First-principles data

| Formula | Case | Functional | Shortest bond length from In to the ligand's phosphoryl O [Å] | Longest bond length from In to the ligand's phosphoryl O [Å] | In–O distance to the hydroxido ligand [Å] | Length of the shortest In–OH₂ bond [Å] | Longest In–OH2 bond length [Å] |
|---|---|---|---|---|---|---|---|
| aqueous [In(HP2O7)(OH)(H2O)3]⁻ | octahedral, singlet, ligand bound by 2 phosphoryl O, protonated at phosphoryl O; ligand, in any protonation state: pyrophosphate | B3LYP-D4/C-PCM with no outer waters | 2.160 | 2.197 | 2.058 | 2.250 | 2.285 |